Computed values

B3PW91 run on lead tetrachloride (C2/c, no. 15), under 3 GPa finished: calculated E_gap = 2.95 eV